Calculated properties

DFT-HSE06 predicts that a Sb substitutional on Sn (Sb(Sn)) in BaPtGaSn2 (I4mm) (25% Sb substitution) has a density of states within about 0.4 eV of the Fermi level of 0.279 states/eV per atom.
MS-B86bl predicts that RaNa2SiS4 (I-42m) has a volume of 26 Å³/atom.
DFT-PBEsol gives a (110)-oriented Ti3TaIn2 surface (P4/mmm) (9.3 Å thick film) a work function of 4.5 eV.
DFT-PBEsol gives a Sn substitutional on Zr (Sn(Zr)) in ScHfZr2N (P2/m) (1/12 substitution) a density of states within about 0.4 eV of the Fermi level of 0.889 states/eV per atom.